Computed values

r2SCAN+rVV10 predicts that the (1 1 0) face of cubic ScAu₂In [Fm3̄m, no. 225] (9.5 Å thin film) has a DOS near EF (about ±0.2 eV) of 0.551 states/eV per atom.

DFT-PBEsol predicts that monoclinic ZrGeSi₄N₈ [C2/m, no. 12] has a static dielectric constant ε0 of 30.

DFT-PBEsol gives a neutral C interstitial in Ti2CSn MAX phase [P63/mmc] (under +1.6% of biaxial strain in the (0001) plane (on the ordered crystal's own axes), 32-atom cell) a largest displacement magnitude among host-lattice atoms of 0.650 Å.

DFT-r2SCAN gives a neutral Nd-site vacancy in rock-salt NdS (32-atom supercell) a DOS near EF (about ±0.4 eV) of 1.063 states/eV per atom, a spin polarization near the Fermi level of 75.76 %, a total spin moment per cell of 52.29 μB and a largest on-site spin moment of 3.332 μB.

DFT-PBEsol gives the (110) surface of InGa [Pm-3m] (12.5 Å film) a mean nearest-neighbour distance of 3.031 Å, a z_max − z_min of the slab's atomic positions of 9.907 Å and a shortest nearest-neighbor distance of 3.006 Å.

DFT-PBEsol gives Sn substituting for As (site 4 of 5) in Al7P2As5 [R3m] (1 in 15) (remark: doubtful: the moment doesn't fit the electron count, so bands are partly filled on this k-mesh) a total spin moment per cell of 0.555 μB and a largest on-site spin moment of 0.173 μB.

HSE03 gives an ultrathin sheet of rhombohedral Al₂SeS [R3m, no. 160] (3-layer stack) a computed minimum direct energy gap of 3.031 eV.

DFT-PBEsol gives the (11-20) surface of GeSi3 [P3m1] (5.8 Å film, hydrogen-capped) a nucleus-to-nucleus film thickness excluding hydrogen atoms of 3.866 Å and a d_min (non-H atoms only) of 2.342 Å.